At the r2SCAN+rVV10 and HSE06 level, C₄H₆CuO₅ (Pmn2₁) shows a static ε_r of 3.9.

At the r2SCAN meta-GGA level, TmCuS₂ (thulium copper sulfide) (Pnma) shows a static ε_r of 14.2.

According to r2SCAN meta-GGA, Cu3PO4 (P-3m1) has a static ε_r of 14.4.

According to r2SCAN meta-GGA, Cu₂GaBSe₄ (I4̄) has a static ε_r of 10.9.

According to r2SCAN+U and HSE06, tantalite-(Mn) (manganese(II) tantalate) has a static ε_r of 18.7. Measurements on it find a static permittivity of 20.3 (ceramic, at microwave frequency).

According to r2SCAN+U and HSE06, Sm₂NiMnO₆ (samarium nickel manganese oxide) (P2₁/c) has a static ε_r of 17.0.

At the r2SCAN+U and HSE06 level, titanous fluoride (C2/c) shows a static ε_r of 6.6.

According to r2SCAN meta-GGA, Ca₄Al₆O₁₂Te (I4̄3m) has a static ε_r of 8.5.

According to r2SCAN meta-GGA, IrSbP (P2₁/c) has a static ε_r of 24.6.

According to r2SCAN meta-GGA, silver(I) selenate (Fddd) has a static ε_r of 9.7.

At the PBEsol+U level, Sr2CuO3 (Immm) shows a static ε_r of 14.7.

According to r2SCAN meta-GGA, Ca₆SnO₈ (calcium tin oxide) (Fm3̄m) has a static ε_r of 11.1.

At the r2SCAN and r2SCAN+rVV10 level, YSbSe3 (P21/m) shows a static ε_r of 18.5.

At the r2SCAN and r2SCAN+rVV10 level, WMoSe3S (P-6m2) shows a static ε_r of 12.3.

At the r2SCAN meta-GGA level, BiRhSe (P213) shows a static ε_r of 35.0.

At the r2SCAN and r2SCAN+rVV10 level, Sr4SnS5 (I4) shows a static ε_r of 20.4.